Calculated properties

PBEsol gives a neutral Si vacancy (site 1 of 6) in Si6C5Ge (Pm) (24-atom cell, from the pure elements) a ΔEf of 0.32 eV.

r2SCAN predicts that a neutral Pd vacancy (site 5 of 5) in MgSc3Pd12 (P4/mmm) (32-atom cell, from the pure elements) has a ΔEf of 1.47 eV.

PET-MAD-S 1.6 (machine-learned potential) predicts that neutral hydrogen at an interstitial site in Rb₃As₂ (C2/c) (30-atom cell, As-rich) has a ΔEf of -0.30 eV.

r2SCAN+rVV10 predicts that a neutral tellurium interstitial in Mo₄S₄Se₃Te (Cm) (24-atom cell, from the pure elements) (remark: doubtful: it includes the strain energy of another functional's geometry) has a ΔEf of 3.00 eV.

r2SCAN predicts that a neutral Sb interstitial in Ba6RhSb2 (P31m) (27-atom cell, from the pure elements) (remark: doubtful: it includes the strain energy of another functional's geometry) has a ΔEf of -2.21 eV.

optB88-vdW predicts that a neutral Ta vacancy (site 2 of 2) in Hf2Ta2Se7Te (Pm) (24-atom cell, from the pure elements) (remark: doubtful: it includes the strain energy of another functional's geometry) has a ΔEf of 2.79 eV.

rVV10 gives a neutral vacant germanium site in PbGe₂Br₆ (R-3m) (36-atom cell, from the pure elements) a ΔEf of 2.82 eV.

r2SCAN predicts that a neutral vacant gallium site (next to 3 Pt) in Ga₂PdPtZr₂ (P-6m2) (36-atom cell, from the pure elements) has a ΔEf of 2.45 eV.

r2SCAN+D3(BJ) predicts that a neutral vacant selenium site (site 4 of 5) in Sn₄TaSe₁₀ (P-3m1) (45-atom cell, from the pure elements) (remark: doubtful: the cells may differ in a second way, such as a distortion that only some of them made, so their differences needn't come from the stated change) has a ΔEf of 1.34 eV.

HSE06 gives neutral hydrogen at an interstitial site in ordered Zr₁.₂₅Ti₀.₇₅N (Pmm2) (36-atom cell, from the pure elements) (remark: doubtful: it includes the strain energy of another functional's geometry) a ΔEf of -0.59 eV.

AM05 gives a neutral vacant phosphorus site (site 2 of 4) in Al₃In₃P₄Sb₂ (P1) (24-atom cell, from the pure elements) (remark: doubtful: it includes the strain energy of another functional's geometry) a ΔEf of 2.93 eV.

r2SCAN-L predicts that a neutral Mo vacancy (site 3 of 3) in NbMo7 (R-3m) (32-atom cell, Mo-rich) (remark: doubtful: it includes the strain energy of another functional's geometry) has a ΔEf of 3.34 eV.

SevenNet-0 (machine-learned potential) gives a neutral Ca vacancy in Ca3Al3Si2TaO14 (P321) (46-atom cell, from the pure elements) a ΔEf of 9.55 eV.

r2SCAN+D3(BJ) predicts that a neutral H interstitial in YbSi3 (I4/mmm) (64-atom cell, Yb-rich) has a ΔEf of 0.89 eV.

LDA predicts that a neutral vacant zinc site (site 5 of 5) in ordered ZnSe₀.₆Te₀.₄ (R3m) (40-atom cell, from the pure elements) (remark: doubtful: it includes the strain energy of another functional's geometry) has a ΔEf of 2.67 eV.

SCAN+rVV10 predicts that a neutral vacant germanium site (site 5 of 5) in Ge₅S₂Se₂Te (Cm) (30-atom cell, from the pure elements) (remark: doubtful: it includes the strain energy of another functional's geometry) has a ΔEf of 0.27 eV.

PBEsol gives a neutral vacant barium site (next to 6 Ag and 1 Ga) in GaAg₃Ba₄ (Pmm2) (32-atom cell, from the pure elements) a ΔEf of 1.74 eV.

PET-MAD-S 1.6 (machine-learned potential) predicts that a neutral calcium antisite on the selenium site (next to 3 Ca, 2 Sr and 1 Y) in YCa₂SrSe₄ (P2/m) (32-atom cell, from the pure elements) has a ΔEf of 7.81 eV.

vdW-DF predicts that a neutral vacant sulfur site in HfS₂ (Fd-3m) (24-atom cell, S-rich) (remark: doubtful: it includes the strain energy of another functional's geometry) has a ΔEf of 4.22 eV.

r2SCAN predicts that a neutral manganese antisite on the copper site in Al₄CuMn₃ (P4/mmm) (32-atom cell, from the pure elements) has a ΔEf of 0.33 eV.

PET-OMat-S (machine-learned potential) predicts that a neutral Ta-on-Cr antisite in Ta3Cr (P4/mmm) (32-atom cell, Cr-rich) has a ΔEf of 0.43 eV.

BEEF-vdW predicts that a neutral lanthanum interstitial in RhRu₃La₂Ge₄ (P-4m2) (30-atom cell, from the pure elements) (remark: doubtful: it includes the strain energy of another functional's geometry) has a ΔEf of 5.78 eV.

r2SCAN+rVV10 gives a neutral gallium antisite on the cobalt site in GaCoZr₄ (P4/mcc) (24-atom cell, from the pure elements) a ΔEf of -0.89 eV.

r2SCAN+D3(BJ) predicts that a neutral vacant oxygen site (site 1 of 3) in VKS₂O₈ (C2/m) (36-atom cell, from the pure elements) (remark: doubtful: it includes the strain energy of another functional's geometry) has a ΔEf of 3.10 eV.

SevenNet-l3i5 (machine-learned potential) predicts that neutral oxygen at an interstitial site in AlTaTi₆C₄ (P-6m2) (48-atom cell, from the pure elements) has a ΔEf of -4.15 eV.

HSE06 predicts that a neutral vacant germanium site in GeSi₃C₃Sn (Pm) (32-atom cell, from the pure elements) (remark: doubtful: it includes the strain energy of another functional's geometry) has a ΔEf of 1.45 eV.

PBEsol predicts that neutral hydrogen at an interstitial site in CoIrSc₂ (P4/mmm) (32-atom cell, from the pure elements) has a ΔEf of -0.72 eV.

r2SCAN+rVV10 predicts that a neutral K vacancy in K2PdF6 (P-3m1) (27-atom cell, from the pure elements) has a ΔEf of 7.07 eV.

HSE06 predicts that a neutral vacant sulfur site in ZrAg₂K₂S₄ (C2) (36-atom cell, from the pure elements) (remark: doubtful: it includes the strain energy of another functional's geometry) has a ΔEf of 2.84 eV.

LDA gives a neutral Ni vacancy (12-fold site) in VNi5In (P4/mmm) (28-atom cell, from the pure elements) (remark: doubtful: it includes the strain energy of another functional's geometry) a ΔEf of 2.25 eV.

HSE06 predicts that neutral copper at an interstitial site in GaCoLa₃S₇ (P6₃) (24-atom cell, from the pure elements) has a ΔEf of 0.69 eV.

r2SCAN+D3(BJ)-ATM+SOC predicts that a neutral vacant yttrium site in InZnY₂ (Fm-3m) (32-atom cell, from the pure elements) has a ΔEf of 2.19 eV.